When SnCd$_{2}$SSe$_{2}$ (P3m1) is calculated with PET-MAD-S 1.6 (machine-learned potential), the bulk modulus K is 63 GPa.
We ran GGA-PBEsol on MgZn2P2 (P-3m1) and found that its bulk modulus K is 79 GPa.
When YTiNO$_{2}$ (I2$_{1}$2$_{1}$2$_{1}$) is calculated with MACE-MPA-0 (machine-learned potential), the bulk modulus K is 189 GPa.
When GaAlS2Se (Cm) is calculated with HSE, the bulk modulus K is 31 GPa.
When InAl$_{2}$Bi$_{3}$ (Imm2) is calculated with PET-OMat-S (machine-learned potential), the bulk modulus K is 35 GPa.
When ordered In$_{0.4}$Ga$_{0.6}$N (R3m) is calculated with PET-OMAD-S (machine-learned potential), the bulk modulus K is 154 GPa.
When Ru$_{3}$Ni$_{2}$Al$_{5}$ (P2/m) is calculated with MACE-MPA-0 (machine-learned potential), the bulk modulus K is 184 GPa.
We ran GGA-PBEsol on BaMgS$_{2}$O$_{8}$ (P-3m1) and found that its bulk modulus K is 68 GPa.
We ran PET-OMAD-S (machine-learned potential) on Ge$_{7}$S$_{3}$Se$_{4}$ (R3m) and found that its bulk modulus K is 46 GPa.
When CuAg$_{7}$Ge (Imm2) is calculated with GGA-PBEsol, the bulk modulus K is 118 GPa.
When RbScSnBr$_{6}$ (P312) is calculated with MACE-MPA-0 (machine-learned potential), the bulk modulus K is 9 GPa.
We ran LDA on Zn$_{3}$Al (Pm-3m) and found that its bulk modulus K is 95 GPa.